* Al3PSb2 [#119]: GW (G₀W₀@PBEsol) calculated bandgap 1.45 eV